Within r2SCAN, orthorhombic Rb3AuGe4 [Pmmn] is found to have a pressure derivative of the band gap of -40.3 meV/GPa, a calculated volume deformation potential of the band gap a_V of 0.75 eV, a calculated slope of the minimum direct gap vs. ln(V/V_0) of -0.44 eV and a bulk modulus of 18.7 GPa. monoclinic La13Gd3O24 [C2] was studied in r2SCAN, where its pressure derivative of the band gap equals 9.8 meV/GPa, its calculated volume deformation potential of the band gap a_V equals -1.21 eV, its calculated slope of the minimum direct gap vs. ln(V/V_0) equals -0.86 eV, its d ln M/d ln V equals 0.02 and its bulk modulus equals 122 GPa. monoclinic RbHS2O7 [P21/c] was studied in r2SCAN, where its pressure derivative of the band gap equals 137 meV/GPa, its calculated volume deformation potential of the band gap a_V equals -1.85 eV, its calculated slope of the minimum direct gap vs. ln(V/V_0) equals -1.85 eV and its bulk modulus equals 13.5 GPa. Within r2SCAN+rVV10, C4H10Bi [P21/c] is found to have a pressure derivative of the band gap of -69.1 meV/GPa, a calculated volume deformation potential of the band gap a_V of 0.67 eV, a calculated slope of the minimum direct gap vs. ln(V/V_0) of 0.67 eV and a bulk modulus of 9.7 GPa. Within r2SCAN+rVV10, monoclinic C2HAgN4O2 [P21/c] is found to have a pressure derivative of the band gap of -0.3 meV/GPa, a calculated volume deformation potential of the band gap a_V of 0.01 eV, a calculated slope of the minimum direct gap vs. ln(V/V_0) of -0.06 eV and a bulk modulus of 23.8 GPa. monoclinic MoOCl3 [P21/c] was studied in r2SCAN+U+rVV10, where its pressure derivative of the band gap equals -17.2 meV/GPa, its calculated volume deformation potential of the band gap a_V equals 0.24 eV, its calculated slope of the minimum direct gap vs. ln(V/V_0) equals 0.24 eV, its d ln M/d ln V equals 0.04 and its bulk modulus equals 14.1 GPa. orthorhombic LaCuMg2Se4 [Cmcm] was studied in r2SCAN, where its pressure derivative of the band gap equals -8.3 meV/GPa, its calculated volume deformation potential of the band gap a_V equals 0.56 eV, its calculated slope of the minimum direct gap vs. ln(V/V_0) equals -0.06 eV and its bulk modulus equals 66.7 GPa. orthorhombic MnHfSb2O8 [Cmmm] was studied in r2SCAN+U, where its pressure derivative of the band gap equals 3.6 meV/GPa, its calculated volume deformation potential of the band gap a_V equals -0.67 eV, its calculated slope of the minimum direct gap vs. ln(V/V_0) equals -0.40 eV, its d ln M/d ln V equals 0.05 and its bulk modulus equals 186 GPa.